Computed values

1. reaction N2H4* + F* → NH2NH* + HF* on Ir(211) precovered with 12.8 F per nm², 1.09 nm² surface supercell: optB88-vdW//rev-vdW-DF2 (remark: the same calculation in rev-vdW-DF2 missed its lab check on clean surfaces' barriers; the layer rearranges into a higher form than its reference, and a lower one may exist; it binds differently on the clean surface) transition-state destabilisation relative to the clean surface, both energies referenced to the gas (positive = less stable) 0.22 eV
2. the reaction Ru(dmbd)(CO)3* → Ru(CH3C(CH)C(CH2)CH3)(CO)3* + H* on Ru(10-15) precovered with 11.8 H per nm², 1.69 nm² cell, dmbd: 2,3-dimethylbutadiene: RPBE//rev-vdW-DF2 (remark: the clean surface was searched harder than the layer; it binds differently on the clean surface) transition-state destabilisation relative to the clean surface, both energies referenced to the gas (positive = less stable) 2.77 eV